formula	case	functional	remark	result
NH2/OH/NH-terminated a-Si2N2O (1.7, 3.4 and 3.4 groups/nm², respectively)	etch step (*N)(*O)2SiF + HF(g) → (*O)2SiF2 + *NH (HF breaking the Si-N back bond), Si bound before reaction to one F (1.59 Å), two O (1.62 and 1.62 Å) and one N (1.70 Å), of which the 1.70 Å bond breaks, 1.18 nm² in-plane cell	r2SCAN+rVV10	one patch of a glass that a learned potential made; one site of one small amorphous model; the surface is metastable, as it has a lower form	highest occupied level of the slab (before the step, relative to vacuum) -6.01 eV; lowest unoccupied level of the slab (before the step, relative to vacuum) -1.52 eV
amorphous Si3N4 with 4.3 F and 4.3 NH per nm²	etch step (*N)2(*NH)SiF + HF(g) + HF(g) → (*N)(*NH)SiF2 + *NH + HF(g) (HF breaking the Si-N back bond (to *N), with a second HF as the proton's relay), at the Si that starts bonded to F at 1.59, N at 1.69, N at 1.80 and N at 1.84 Å, whose 1.80 Å bond breaks, 1.16 nm² cell	r2SCAN+rVV10	one patch of a glass that a learned potential made; one site of one small amorphous model; the surface is metastable, as it has a lower form	highest occupied level of the slab (before the step, relative to vacuum) -6.24 eV; lowest unoccupied level of the slab (before the step, relative to vacuum) -2.20 eV; change in the cell's outward dipole (at the transition state, from the surface before the step) -0.38 e Å; Hirshfeld charge of the reacting N atom (at the transition state) -0.25 e
(101) face of α-cristobalite (SiO2) bearing 4.9 single silanols (≡Si–OH) per square nanometre	reaction O-Si(SiCl3)Cl(OH)* + H2O → O-Si(SiCl3)(OH)2* + HCl (co-reactant's ligand exchange; following O-H* + Si2Cl6 → O-Si(SiCl3)Cl2* + HCl and then O-Si(SiCl3)Cl2* + H2O → O-Si(SiCl3)Cl(OH)* + HCl; the grafted Si is bonded to one O of the surface; SiCl3 = trichlorosilyl), simulation cell of area 1.63 nm²	r2SCAN+rVV10	-	highest occupied level of the slab (before the step, relative to vacuum) -7.73 eV; lowest unoccupied level of the slab (before the step, relative to vacuum) -1.68 eV; change in the cell's outward dipole (at the transition state, from the surface before the step) -0.48 e Å; Hirshfeld charge of the reacting Si atom (at the transition state) 0.42 e
H-terminated Si(100)-(2×1) (one H per dimer atom)	etch step (*Si)2(*SiH)CH + F2(g) → (*Si)(*SiH)CHF + *SiF (F2 breaking the C-Si back bond; C in place of the reacting Si atom), in-plane cell area of 1.18 nm²	r2SCAN+rVV10	its k-points omit Γ, so the gap may be too wide	highest occupied level of the slab (before the step, relative to vacuum) -5.20 eV; lowest unoccupied level of the slab (before the step, relative to vacuum) -3.56 eV; highest occupied level of the slab (after the step, with any gaseous product gone, relative to vacuum) -5.48 eV; lowest unoccupied level of the slab (after the step, with any gaseous product gone, relative to vacuum) -3.65 eV
H-terminated Ge(100)-(2×1) (one H per dimer atom)	etch step (*Ge)2(*GeH)Ge• + HCl(g) → (*Ge)2(*GeH)GeCl + H(g) (the dangling bond taking Cl from HCl), in-plane cell area of 1.28 nm²	r2SCAN+rVV10	its k-points omit Γ, so the gap may be too wide	highest occupied level of the slab (before the step, relative to vacuum) -4.93 eV; lowest unoccupied level of the slab (before the step, relative to vacuum) -4.18 eV; highest occupied level of the slab (after the step, with any gaseous product gone, relative to vacuum) -5.22 eV
hydroxylated α-Al2O3(0001), with 15.3 bridging OH per nm²	reaction O-H* + SiH3Cl → O-SiH3* + HCl (first ligand exchange), 1.37 nm² cell	r2SCAN+rVV10	-	highest occupied level of the slab (before the step, relative to vacuum) -5.57 eV; lowest unoccupied level of the slab (before the step, relative to vacuum) -0.60 eV; highest occupied level of the slab (after the step, with any gaseous product gone, relative to vacuum) -5.80 eV; lowest unoccupied level of the slab (after the step, with any gaseous product gone, relative to vacuum) -0.70 eV